Sr₃MnRuO₇ (space group I4mm); r²SCAN; shear modulus μ: 83 GPa; modulus of elasticity: 211 GPa